Crystal	Space group	Case	Theory	Remark	Result
lone Co atom on a substrate-free pristine 1H-WSe2 single layer	-	where it lands	r²SCAN+rVV10	-	Bader charge of Co 0.34 e; Hirshfeld moment of Co 1.19 μB; net spin moment 1 μB; shortest Co-Se distance 2.21 Å; shortest Co-W distance 2.58 Å
interstitial H in amorphous In-Zn-O with an In/Zn atomic ratio of 1/1	-	162-atom sample no. 1	DFT-r2SCAN	a learned potential made the glass; not checked against measurements; the RPA puts such levels lower in energy; the trap may ionise in a larger cell	transition level below conduction band (+1/-1, between each charge's most stable site) -0.57 eV
a-SiO2, surface OH number density = 4.1 per nm²	-	etch step (*O)SiF3 + H2O(g) → *OH + SiF3(OH)(g) (H2O breaking the last Si-O back bond; once the site has reacted with 1 HF), at a site where one Si atom starts bonded to F at 1.56, F at 1.57, F at 1.57, O at 1.59 Å, 1.45 nm² cell	rev-vdW-DF2//r²SCAN+rVV10	not checked against measurements; one patch of a glass that a learned potential made; one site of one small amorphous model; the surface is metastable, as it has a lower form	adsorption energy before reaction (negative if bound) -0.75 eV; reaction energy (from the separated reactants to the separated products) 0.24 eV; reaction energy (from the separated reactants to the separated products, at the best site found) 0.11 eV; reaction energy (from the separated reactants to the adsorbed products, before desorption) -0.64 eV; desorption energy of the gaseous product 0.88 eV
amorphous Si3N4 surface with 4.3 NH2 nm⁻² and 4.3 NH nm⁻²	-	reaction N-H* + Ti(NMe2)4 → N-Ti(NMe2)3* + HNMe2 (Ti(NMe2)4 = tetrakis(dimethylamido)titanium) at a full inhibitor layer of acetylacetone (enol) (bound by Hacac + NH2* → C5H7O2* + NH3; 3.4 per nm²), 1.16 nm² cell, gas at 10 Pa	transition-state theory on HSE06-D3(BJ)//r²SCAN+rVV10	not checked against measurements; from a constrained structure, not a true saddle; its edge-sharing tetrahedra may be unusually reactive; one patch of a glass that a learned potential made; the slab has a lower form; with estimated vibrations	log10 of the rate constant of the reaction from the adsorbed state in s⁻¹ (250 °C) -60.2
bare TiN(100)	-	surface Ti atom (bonded to 5 N, and to N of the adsorbate; 0.1 Å below the adsorbate-free surface's top heavy atom) beside intact adsorbed imidazole, coverage 0.86 per nm²	r²SCAN ΔSCF on r²SCAN+rVV10 geometries	its lab check passed, but had no case like this; its calibration, in a metal, may not carry over; the hole is probably overscreened in this small cell	core-level Ti 2p3/2 binding energy (from the Fermi level, calibrated to one measured line) 454.89 eV
SiH(NMe2)3 adsorbed on bare anatase TiO2(101)	-	coverage 0.86 per nm², intact	r²SCAN+rVV10	at best metastable, as a reacted form is lower in r2SCAN+rVV10	deformation energy of the surface 0.55 eV; deformation energy of the adsorbate 0.94 eV; interaction energy of the deformed adsorbate and surface -2.97 eV; nonlocal dispersion term of the adsorption energy -0.78 eV
OH-terminated α-Al2O3(0001) with a bridging-OH coverage of 15.3 per nm²	-	reaction O-H* + Si2Cl6 → O-Si(SiCl3)Cl2* + HCl (first ligand exchange; SiCl3 = trichlorosilyl), 1.37 nm² cell	rev-vdW-DF2//r²SCAN+rVV10	r2SCAN+rVV10 missed its lab check on barriers; other bonds change too	reverse barrier (from the adsorbed products) 1.33 eV
GaN:Ti with compensating cation vacancies, layered hexagonal with the layers fixed flat, cation-site fractions 12.5% Ti and 4.17% vacant	-	stress-free, one quasi-random Ga40Ti6N48 cell	r²SCAN+rVV10	-	mean Bader charge of Ga 1.71 e; mean Bader charge of Ti 2.06 e; mean Bader charge of N -1.68 e
a-InGaZnO (In:Ga:Zn = 1:1:4)	-	O atom (bonded to 1 Ga and 3 Zn at 1.86 to 2.36 Å), defect-free, quenched sample 4	HSE06 on r²SCAN geometries	such values missed their lab check; a learned potential made the glass	quadrupole coupling C_Q of ¹⁷O 2.72 MHz
star-C4 adsorbed on Al-terminated γ-TiAl(110)	-	star-C4: three bare carbon atoms around a fourth	r²SCAN+rVV10//rev-vdW-DF2	the same calculation in rev-vdW-DF2 missed its lab check; the slab's lower magnetic state isn't used	formation energy (against CH4(g) and H2(g)) 5.94 eV
AlCo	Pm-3m	F bound to the Al vacancy, F next to 4 Al and 1 Co, one Co atom moved from its own site to a site of Al, including the vacancy's formation, F taken from F2 gas, removed Al referred to the pure element	r²SCAN+rVV10 on rescaled r²SCAN geometries	not checked against measurements; run without spin, though r2SCAN would give the crystal moments; run without spin, though it lies lower with spin	solution energy (without zero-point energy) 2.05 eV; solution energy (with zero-point energy from r2SCAN) 2.05 eV
B-Nb2O5	C2/c	Mo interstitial defect	DFT-r2SCAN	the spin is unsure; a lower state may be missing	unpaired electrons (charge +6) 0.0; unpaired electrons (charge +1) 1; unpaired electrons (charge 0) 0.0; local moment on the Mo atom (charge +1, in its PAW sphere) 0.77 μB
clean ruthenium (0001) surface	-	HfI4 adsorbed on a full inhibitor layer of trimethoxy(propyl)silane (bound by Si(nPr)(OMe)3 → SiC6H15O3* + ½ H2; 1.9 per nm²), less one molecule per cell,, 1.57 nm² cell, gas at 10 Pa	transition-state theory on optB88-vdW//r²SCAN+rVV10	not checked against measurements; with estimated vibrations	log10 of the equilibrium fractional coverage by the intact molecule, ignoring reactions (250 °C) 0.0
the reaction HF* → F* + H* on Si-terminated hexagonal MoSi2(10-11)	-	-	r²SCAN+rVV10//rev-vdW-DF2	not checked against measurements	reaction energy (each species adsorbed separately) -1.65 eV
gas-phase dissociation InMe2(GeH3) → InMe(GeH3) + CH3	-	-	r²SCAN-D4//ωB97X-D3(BJ)	not checked against measurements	bond dissociation energy at 0 K 2.39 eV
gaseous ZrF3(NHMe2)	-	name: (dimethylamine)trifluorozirconium	ωB97M-V//ωB97X-D3(BJ)	not checked against measurements	adiabatic ionization energy 5.65 eV
monoclinic HfO2	-	W substituting for Hf, charge 0, spin 1, about C1 symmetry, nucleus: O with 1 W at 2.14 Å and 3 Hf at 2.16 to 2.24 Å, 2.14 Å from the atom with the most spin	r²SCAN on HSE06 geometries	-	quadrupole coupling eQVzz/h of ¹⁷O -1.89 MHz; net spin on the atom (in its Voronoi cell) 0.065 electrons
lone Mo atom on a substrate-free pristine 1H-MoS2 single layer	-	-	RPBE on r²SCAN+rVV10 geometries	not checked against measurements; the saddle is unconfirmed; a trap on the path costs more to leave; assumes that the spin changes freely	barrier to pass through the sheet from where it lands 2.33 eV
hydroxylated β-Ga2O3(010), with 5.8 terminal OH and 5.8 bridging OH per nm²	-	reaction O-GaMe2* + H2O → O-GaMe(OH)* + CH4 (co-reactant's ligand exchange; following O-H* + GaMe3 → O-GaMe2* + CH4; the grafted Ga is bonded to one O and one OH of the surface), 1.37 nm² cell	r²SCAN+rVV10	-	zero-point correction to the activation barrier (from the adsorbed state) -0.13 eV; zero-point correction to the transition-state energy (relative to the separated reactants) 0.00 eV; zero-point correction to the adsorption energy before reaction 0.13 eV; zero-point correction to the reaction energy (from the separated reactants to the separated products) 0.03 eV
CH3CH2CH2CH2 adsorbed on the Mo (110) facet	-	-	RPBE//rev-vdW-DF2	the same calculation in rev-vdW-DF2 missed its lab check	formation energy (against CH4(g) and H2(g)) 2.91 eV
excess Cu atom in BPSG with B:P:Si = 3:2:14	-	mean over cells' lowest sites	DFT-r2SCAN	not checked against measurements; the glass is a bond-switching model	transition level above valence band (+2/+1) 0.21 eV; transition level above valence band (+1/-1) 3.87 eV
Al(CH3CH(CH2)CH3)I2* → Al(CH3CH(CH2)CH3)I* + I* on the Al-terminated Al3Ta(110) surface	-	-	harmonic transition-state theory on r²SCAN+rVV10//rev-vdW-DF2	the same calculation in rev-vdW-DF2 missed its lab check on barriers	log10 of the forward rate constant in s⁻¹ (200 °C) 9.3; log10 of the forward rate constant in s⁻¹ (300 °C) 9.9; log10 of the forward rate constant in s⁻¹ (400 °C) 10.3; log10 of the backward rate constant in s⁻¹ (300 °C, per site at unit coverages) 11.7; log10 of the reaction probability per collision from the gas (300 °C) 0.0
lone Ir ad-atom on Cu(100)	-	-	transition-state theory on RPBE with r²SCAN+rVV10's prefactor	the same calculation in r2SCAN+rVV10 missed its lab check on barriers; the prefactor is assumed, and may be tenfold off	rate per path of exchange with a surface atom (25 °C) 290 s⁻¹; rate per path of exchange with a surface atom (100 °C) 30000 s⁻¹; rate per path of exchange with a surface atom (250 °C) 5.9e+06 s⁻¹; rate per path of exchange with a surface atom (400 °C) 1.1e+08 s⁻¹
GaN(11-20) clean surface	-	reaction Be (adatom) + Ga (top layer) → Be (top layer) + Ga (adatom) (an adatom's exchange into the top layer), 1.14 nm² cell	r²SCAN+rVV10	not checked against measurements	reaction energy -1.82 eV
an O vacancy with added 2 F near the interface of amorphous Al2O3 on bixbyite In2O3(001)	-	1.9 Å into the amorphous Al2O3 from interface 1	DFT-HSE06	one site in one model; not checked against measurements	binding energy (positive if bound) relative to 2 free F atoms (charge 0 before and after) 11.75 eV
clean p(2×2)-reconstructed Si(100) surface with buckled dimers	-	etch step CH3F(g) → CH3 (on 1 Si) + F (on 1 Si) (CH3F breaking its C-F bond), 1.18 nm² cell	r²SCAN+rVV10	not checked against measurements	adsorption energy before reaction (negative if bound) -0.49 eV; reaction energy (from the separated reactants to the product) -3.80 eV
V_O + H near the interface of a-SiO2 on a-InGaZnO4 (model 2)	-	6.4 Å into the amorphous InGaZnO4 from interface 2	DFT-r2SCAN	one site in one model; the passivant doesn't stay bonded at the defect; this method missed its lab check	O-H bond length (charge state +3) 0.967 Å; harmonic O-H stretch wavenumber (charge state +3) 3734 cm-1; anharmonic O-H stretch wavenumber (charge state +3) 3560 cm-1; harmonic O-D stretch wavenumber (charge state +3) 2718 cm-1; anharmonic O-D stretch wavenumber (charge state +3) 2626 cm-1
β-ZrF4(-111)	-	reaction Zr* + 4 F* + pyridine(g) → Zr vacancy + ZrF4(py)(g) (py = pyridine) at a top Zr atom (originally bonded to 6 F), 1.80 nm² cell	ωB97M-V//r²SCAN+rVV10	not checked against measurements	overall reaction energy per atom removed 1.62 eV
the hcp Ru(0001) / AlAu2-terminated P21/m AuAl(101) junction	-	listed from the bottom up, matched at 10:2 surface cells, strained by up to 2.7%, each crystal's close-packed rows turned from the last one's by 8°	LAK + Landauer transport	the same calculation in r2SCAN missed its lab check on sharp joins of pure metals; an idealized interface	specific resistance 2.23 fΩ m²; mean electron reflection probability (incident from the lower Ru) 82.5 %; mean electron reflection probability (incident from the upper AuAl) 49.5 %; Landauer conductance per area 0.2961 ×10¹⁵ S/m²
a-InZnO (In:Zn = 1:2)	-	O atom (bonded to 2 In and 2 Zn; 2.49 Å from the defect) at an O vacancy holding two H (charge 0; as two H on metals; the missing O was bonded to 2 In and 2 Zn; nearest metals Zn at 1.9 Å, In at 2.1 Å, In at 2.2 Å, Zn at 3.0 Å and Zn at 3.3 Å)	DFT-r2SCAN	not checked against measurements; a learned potential made the glass; with the core hole its sign may differ	initial-state O 1s binding-energy shift (relative to its element's mean in the defect-free film) -0.14 eV; initial-state O 1s binding-energy shift (relative to the same atom without the defect) -0.08 eV
porous low-k organosilicate glass (SiCOH) with two methyl groups per three Si atoms (simulated as Si27C18O45H54)	-	reaction Si-O + H2 → Si-H + H-O of one molecule with one Si-O bond, at one 1.61 Å bond picked as typical, with the attacked Si bonded to 4 O, and the leaving O to 2 Si at an angle of 143° to the bond	transition-state theory on r²SCAN+rVV10	not checked against measurements; the glass is a bond-switching model; may be several orders of magnitude too high; no tunnelling or back reaction	log10 of the rate constant in s⁻¹ (once the molecule is beside the bond, 25 °C) -38.1; log10 of the rate per bond in s⁻¹ (in equilibrium with the gas at 1 bar, 25 °C) -40.0
Ti on Pt(111) in pseudomorphic registry	-	1 monolayer	r²SCAN+rVV10	the slab's magnetism may be an artefact	work function 4.39 eV; shortest distance from the first layer to substrate Pt 2.67 Å; Bader charge per atom of the first layer 0.57 e; magnitude of the top layer's Hirshfeld spin moment per atom 1.27 μB; top layer's d-band centre relative to the Fermi level 1.17 eV